[r²SCAN] monoclinic KAg3ClF5 in Pm: average distance from Cl to its 2 nearest neighbors = 2.450 Å, average distance from F to its 2 nearest neighbors = 2.222 Å
[r²SCAN] monoclinic Ag3Br4Cl in Cm: average distance from Cl to its 2 nearest neighbors = 2.526 Å, average distance from Br to its 2 nearest neighbors = 2.612 Å